With HSE06 on r²SCAN geometries, we obtain for a Ga atom (bonded to 4 O at 1.82 to 1.86 Å) (the lower in coupling of 2 such) in amorphous In-Ga-Zn oxide (In:Ga:Zn = 2:1:2) (defect-free, quenched sample 5) (remark: such values missed their lab check; a learned potential made the glass) a quadrupole coupling C_Q of ⁷¹Ga of -6.0 MHz.
Calculations on a Ga atom (bonded to 4 O; 3.23 Å from the defect) at an O vacancy holding one H (charge -1; as H on metal; the missing O was bonded to 2 Ga and 1 Zn; nearest metals Ga at 1.4 Å, Ga at 1.8 Å, Zn at 2.8 Å, Ga at 3.2 Å and Ga at 3.3 Å) in gallium zinc oxide (amorphous, 5 Ga per 1 Zn) with LAK on r²SCAN geometries (remark: such values missed their lab check; a learned potential made the glass; metals trap two of the electrons) yield a quadrupole coupling C_Q of ⁷¹Ga of 7.9 MHz.
Calculations on a Ga atom (bonded to 4 O; 3.34 Å from the defect) at interstitial H (charge +1; as a hydroxyl; nearest metals Zn at 2.3 Å, Zn at 2.3 Å, Ga at 2.4 Å, Zn at 2.5 Å and Ga at 3.0 Å) in gallium zinc oxide (amorphous, 1 Ga per 1 Zn) with DFT-r2SCAN (remark: such values missed their lab check; a learned potential made the glass; the sign means little, as η is near 1) yield a quadrupole coupling C_Q of ⁷¹Ga of 20.1 MHz and a field-gradient asymmetry η of 0.91.
With DFT-r2SCAN, we obtain for a Ga atom (bonded to 4 O; to 5 O without the defect; 3.51 Å from the defect) at interstitial H (charge -1; as H on metal; nearest metals Zn at 1.6 Å, Ga at 1.7 Å, Ga at 3.2 Å, Ga at 3.5 Å and Zn at 3.6 Å) in a-InGaZnO (In:Ga:Zn = 2:3:1) (remark: such values missed their lab check; a learned potential made the glass; usually not the lowest form at this charge) a quadrupole coupling C_Q of ⁷¹Ga of -30.1 MHz and a field-gradient asymmetry η of 0.48.
Calculations on a Ga atom (bonded to 5 O; to 4 O without the defect; 3.41 Å from the defect) at interstitial H (charge -1; as a hydroxyl; nearest metals Zn at 2.4 Å, Ga at 2.5 Å, Ga at 2.5 Å, Ga at 2.6 Å and Zn at 3.3 Å) in a-InGaZnO (In:Ga:Zn = 2:1:3) with DFT-r2SCAN (remark: such values missed their lab check; a learned potential made the glass; metals trap two of the electrons, and in HSE06 such forms are almost never as stable as charge +1; includes a lasting rearrangement of the glass) yield a quadrupole coupling C_Q of ⁷¹Ga of 15.8 MHz and a field-gradient asymmetry η of 0.50.
Calculations on a Ga atom (bonded to 4 O at 1.85 to 1.90 Å) in a-InGaZnO (In:Ga:Zn = 1:4:1) (pristine, quenched model 5) with DFT-r2SCAN (remark: such values missed their lab check; a learned potential made the glass; the sign means little, as η is near 1) yield a quadrupole coupling C_Q of ⁷¹Ga of 13.1 MHz and a field-gradient asymmetry η of 0.94.
With DFT-r2SCAN, we obtain for a Ga atom (bonded to 5 O at 1.87 to 2.00 Å) in gallium zinc oxide (amorphous, 2 Ga per 1 Zn) (pristine, quenched model 5) (remark: such values missed their lab check; a learned potential made the glass) a quadrupole coupling C_Q of ⁷¹Ga of 17.6 MHz and a field-gradient asymmetry η of 0.37.
Calculations on a Ga atom (bonded to 4 O; 3.08 Å from the defect) at an O vacancy holding one H (charge -1; as H on metal; the missing O was bonded to 1 In and 2 Ga; nearest metals Ga at 1.6 Å, In at 1.7 Å, Ga at 2.1 Å, Ga at 3.2 Å and Ga at 3.8 Å) in amorphous In-Ga oxide (In:Ga = 1:2) with HSE06 on r²SCAN geometries (remark: such values missed their lab check; a learned potential made the glass; metals trap two of the electrons, and in HSE06 such forms are almost never as stable as charge +1) yield a quadrupole coupling C_Q of ⁷¹Ga of 19.4 MHz.
With HSE06 on r²SCAN geometries, we obtain for a Ga atom (bonded to 4 O; 2.85 Å from the defect) at an O vacancy with one H 4.2 Å away (charge -1; as H on metal; the missing O was bonded to 1 In and 2 Ga; the metals nearest to the vacant site are Zn at 1.7 Å, In at 1.8 Å, In at 2.3 Å, In at 2.4 Å and Ga at 3.5 Å) in a-InGaZnO (In:Ga:Zn = 4:1:1) (remark: such values missed their lab check; a learned potential made the glass; metals trap two of the electrons, and in HSE06 such forms are almost never as stable as charge +1) a quadrupole coupling C_Q of ⁷¹Ga of 19.6 MHz.
Calculations on a Ga atom (bonded to 5 O at 1.88 to 1.96 Å) in indium gallium oxide (amorphous, 2 In per 1 Ga) (pristine, quenched model 5) with DFT-r2SCAN (remark: such values missed their lab check; a learned potential made the glass) yield a quadrupole coupling C_Q of ⁷¹Ga of 23.7 MHz and a field-gradient asymmetry η of 0.32.
With LAK on r²SCAN geometries, we obtain for a Ga atom (bonded to 4 O; 3.77 Å from the defect) at an O vacancy holding one H (charge -1; as H on metal; the missing O was bonded to 2 In and 1 Ga; nearest metals Zn at 1.6 Å, Ga at 1.7 Å, In at 2.3 Å, In at 2.5 Å and In at 3.7 Å) in a-InGaZnO (In:Ga:Zn = 1:2:1) (remark: such values missed their lab check; a learned potential made the glass; metals trap two of the electrons, and in HSE06 such forms are almost never as stable as charge +1) a quadrupole coupling C_Q of ⁷¹Ga of -14.3 MHz.
With LAK on r²SCAN geometries, we obtain for a Ga atom (bonded to 5 O; 2.49 Å from the defect) at an O vacancy holding two H (charge +2; as one H on metal and a hydroxyl; the missing O was bonded to 2 In and 2 Ga; nearest metals Ga at 1.7 Å, In at 2.3 Å, In at 2.4 Å, Ga at 2.6 Å and In at 3.5 Å) in a-InGaZnO (In:Ga:Zn = 3:2:1) (remark: such values missed their lab check; a learned potential made the glass) a quadrupole coupling C_Q of ⁷¹Ga of -18.5 MHz.